Pb2ScTaO6 (P4/mmm) by GGA-PBE (remark: doubtful) => m_e* 0.46 mₑ